Simulation summary

* Na2HfO3 (space group Pnma), partner: Au(111), face: (0 1 1): r²SCAN+rVV10 work of adhesion to Au(111) (r2SCAN+rVV10) 0.58 J/m^2, Wad/W_coh with Au(111) (r²SCAN+rVV10) 0.24, interface energy with Au(111) (r2SCAN+rVV10) 1.29 J/m^2